Calculated properties

[MACE-MPA-0 (machine-learned potential)] HfCr₅CN₅ (No. 156): polycrystalline shear modulus in the Voigt-Reuss-Hill approximation = 120.6 GPa, Hill-averaged Young's modulus = 312.1 GPa, elastic modulus C11 = 364.4 GPa, elastic modulus C12 = 137.9 GPa, elastic modulus C13 = 202.1 GPa, elastic modulus C33 = 516.8 GPa
[RPBE] Sb₂O₅ (No. 139): electronic DOS in a window of about ±0.2 eV centered on the Fermi energy = 0.316 states/eV per atom